First-principles data

Q: What does PBEsol give for the (010) surface plane of GaAl4PAs4 (Cm) (film 6.0 angstroms in thickness)?
A: The surface formation energy is 0.88 J/m².

Q: What does r²SCAN give for the (100) surface plane of SrCuPtGe2 (I-4m2) (film 8.6 angstroms in thickness)?
A: The surface formation energy is 0.93 J/m².

Task: estimate the HSE06 result for the (001) surface of Sr3MgIn (Cmcm) (8.7 Å film) (remark: doubtful: it includes the strain energy of another functional's geometry).
Answer: surface formation energy 0.50 J/m²

Task: estimate the HSE06 result for the (100) surface plane of BaCuSF (barium copper sulfur fluoride) (P4/nmm) (film 4.0 angstroms in thickness).
Answer: surface formation energy 0.54 J/m²

Q: What does HSE06 give for the (101) surface of NiCu4Al5 (P4/mmm) (5.8 Å film) (remark: doubtful: it includes the strain energy of another functional's geometry)?
A: The surface formation energy is 1.51 J/m².

Task: estimate the PET-OMat-S (machine-learned potential) result for the (100) surface plane of AuAg4In (Cmmm) (film 6.1 angstroms in thickness).
Answer: surface formation energy 0.79 J/m²

Task: estimate the r²SCAN result for the (11-20) surface plane of Mg4IrPdIn2 (P-6m2) (film 4.6 angstroms in thickness).
Answer: surface formation energy 0.90 J/m²

Q: What does LDA give for the (11-20) surface of ScAgTe2 (R3m) (6.3 Å film) (remark: doubtful: it includes the strain energy of another functional's geometry)?
A: The surface formation energy is 0.53 J/m².

Task: estimate the r2SCAN+rVV10 result for the (100) surface of Cu2GeSSe2 (Cmc21) (5.8 Å film).
Answer: surface formation energy 0.38 J/m²

Q: What does PBEsol+SOC give for the (10-10) surface of Sc2Co3Si (P63/mmc) (4.3 Å film)?
A: The surface formation energy is 2.19 J/m².

Q: What does r2SCAN+SOC give for the (11-20) surface plane of LaZnAsN (R3m) (film 5.9 angstroms in thickness) (remark: doubtful: it includes the strain energy of another functional's geometry)?
A: The surface formation energy is 0.84 J/m².

Q: What does r2SCAN+D3(BJ)-ATM give for the (10-10) surface plane of La6AlTe2 (P-62m) (film 14.9 angstroms in thickness)?
A: The surface formation energy is 0.77 J/m².